PET-OMAD-S (machine-learned potential) predicts that Au8Ag intermetallic (#139) has a lowest Γ-point phonon frequency excluding acoustic modes (imaginary reported as negative) of 68.98 cm^-1.